With LDA, we obtain for Cd5OSe4 (space group I-4m2) a reciprocal of the direction-averaged inverse hole effective mass of 0.110 m_0, an arithmetic mean of the Voigt and Reuss shear moduli of 14.44 GPa, a modulus of elasticity (Hill average) of 40.49 GPa, a C11 of 102.7 GPa and a C12 of 56.72 GPa.
Calculations on TlSnGaF6 (space group P3) with PBEsol (remark: doubtful) yield a reciprocal of the direction-averaged inverse hole effective mass of 2.867 m_0.
With PBEsol+U+D3(BJ)-ATM, we obtain for ZnInGaTe2Se2 (space group C2) a reciprocal of the direction-averaged inverse hole effective mass of 0.154 m_0, an arithmetic mean of the Voigt and Reuss shear moduli of 20.92 GPa, a modulus of elasticity (Hill average) of 53.45 GPa, a Γ-point frequency of the computational cell's topmost phonon branch of 231.9 1/cm, a formation energy referenced to the C2 phases of ZnIn2Te2Se2 and ZnGa2Te2Se2 of 5.399 meV/atom and a VRH Poisson's ratio of 0.278.
With PBEsol, we obtain for Cs5AuCl4 (space group I4/mmm) a reciprocal of the direction-averaged inverse hole effective mass of 0.644 m_0, an arithmetic mean of the Voigt and Reuss shear moduli of 6.20 GPa, a modulus of elasticity (Hill average) of 16.13 GPa, a C11 of 21.41 GPa and a C12 of 14.84 GPa.
With AM05, we obtain for ZnSc4As4S (space group R3m) a reciprocal of the direction-averaged inverse hole effective mass of 2.144 m_0.
Calculations on BaCaS2O8 (space group R-3) with PBEsol yield a reciprocal of the direction-averaged inverse hole effective mass of 2.334 m_0, an arithmetic mean of the Voigt and Reuss shear moduli of 26.42 GPa, a modulus of elasticity (Hill average) of 67.52 GPa, a C11 of 90.14 GPa and a C12 of 36.56 GPa.
Calculations on RbKAg2Se2 (space group P4mm) with PBEsol (remark: doubtful) yield a reciprocal of the direction-averaged inverse hole effective mass of 0.728 m_0.
Calculations on Li2AgCl3 (space group Immm) with PBEsol yield a reciprocal of the direction-averaged inverse hole effective mass of 1.215 m_0.
Calculations on RbMg4As3 (space group P4/mmm) with r²SCAN yield a reciprocal of the direction-averaged inverse hole effective mass of 0.748 m_0.
With r²SCAN, we obtain for GaAlS2 (space group Pnma) a reciprocal of the direction-averaged inverse hole effective mass of 0.621 m_0.
Calculations on InGaAl3As5 (space group Imm2) with PBEsol yield a reciprocal of the direction-averaged inverse hole effective mass of 0.159 m_0, an arithmetic mean of the Voigt and Reuss shear moduli of 36.85 GPa, a modulus of elasticity (Hill average) of 93.64 GPa, a VRH Poisson's ratio of 0.271 and an empirically estimated Vickers hardness of 5.564 GPa.
Calculations on Ba2ZrTiS6 (space group Fm-3m) with r²SCAN (remark: doubtful: the gap is so narrow that the bands may be inverted) yield a reciprocal of the direction-averaged inverse hole effective mass of 0.585 m_0.
Calculations on Hg3As2Cl2 (space group P-1) with r2SCAN+D3(BJ)-ATM+SOC yield a reciprocal of the direction-averaged inverse hole effective mass of 0.320 m_0.
Calculations on BeZn2CdTe4 (space group P-42m) with r2SCAN+SOC yield a reciprocal of the direction-averaged inverse hole effective mass of 0.239 m_0.
Calculations on Pb6ZnTe7 (space group I4/mmm) with r²SCAN yield a reciprocal of the direction-averaged inverse hole effective mass of 0.199 m_0.
Calculations on NH4At (space group Imm2) with r2SCAN+D3(BJ) yield a reciprocal of the direction-averaged inverse hole effective mass of 1.991 m_0.
Calculations on Mg2AgAlSe4 (space group I-42m) with BEEF-vdW yield a reciprocal of the direction-averaged inverse hole effective mass of 1.668 m_0, an arithmetic mean of the Voigt and Reuss shear moduli of 16.77 GPa, a modulus of elasticity (Hill average) of 44.88 GPa, a C11 of 61.71 GPa and a C12 of 39.34 GPa.
Calculations on RbKPdCl4 (space group Pmmm) with AM05 (remark: doubtful) yield a reciprocal of the direction-averaged inverse hole effective mass of 3.415 m_0.
With LDA, we obtain for In2Al2SSe3 (space group Cm) a reciprocal of the direction-averaged inverse hole effective mass of 0.299 m_0, an arithmetic mean of the Voigt and Reuss shear moduli of 16.88 GPa, a modulus of elasticity (Hill average) of 42.63 GPa, a Γ-point frequency of the computational cell's topmost phonon branch of 383.2 1/cm and a VRH Poisson's ratio of 0.263.
Calculations on CsK2OCl (space group P4/mbm) with LDA yield a reciprocal of the direction-averaged inverse hole effective mass of 0.753 m_0.
Calculations on KZnSb (space group F-43m) with mTASK (remark: doubtful: the gap is so narrow that the bands may be inverted) yield a reciprocal of the direction-averaged inverse hole effective mass of 0.044 m_0.
With LDA, we obtain for Rb2BaSrSb2 (space group P-4m2) a reciprocal of the direction-averaged inverse hole effective mass of 0.940 m_0.
With PBEsol, we obtain for BeZn2S3 (space group P3m1) a reciprocal of the direction-averaged inverse hole effective mass of 0.432 m_0, an arithmetic mean of the Voigt and Reuss shear moduli of 40.17 GPa, a modulus of elasticity (Hill average) of 104.0 GPa, a C11 of 141.3 GPa and a C12 of 55.70 GPa.
With PBEsol, we obtain for Sr2TlIO6 (space group R3) (remark: doubtful: two programs disagree under PBEsol) a reciprocal of the direction-averaged inverse hole effective mass of 2.826 m_0.